First-principles data

compound & symmetry & system & theory & remark & result \\
\hline
HfNI & - & Se substituting for I in a sheet, 1 in 8 & GGA-PBE & doubtful & net spin moment of the cell 0.245 μB; largest spin moment on one atom 0.038 μB \\
W2C & Pbcn & Cl substituting for C, 1 in 8 & DFT-LDA & doubtful: it includes the strain energy of another functional's geometry & substitution energy 4.60 eV \\
KNi2S2(101) slab & I4/mmm & thickness t = 7.3 Å & r²SCAN & - & density of states within about 0.2 eV of the Fermi level 0.459 states/eV per atom; spin polarisation near the Fermi level 5.06 %; largest spin moment on one atom 0.842 μB \\
HfTiN2 & P4/nmm & (100) surface, 9.4 Å film & PET-OMAD-S (machine-learned potential) & - & surface energy 2.77 J/m² \\
CoRh(10-10) slab & R-3m & thickness t = 6.1 Å & GGA-PBEsol & - & magnetic moment 1.29 μB per atom \\
CIn2Te & R3m & - & PBE+D4 & - & calculated band gap 0.00 eV \\
MnFe3 & Pm-3m & - & MEAM (force field) & - & bulk modulus 164 GPa \\
CaCuO2 & P4/mmm & v(Cu)×, 32 atoms/cell & DFT-LDA & - & density of states within about 0.4 eV of the Fermi level 0.213 states/eV per atom \\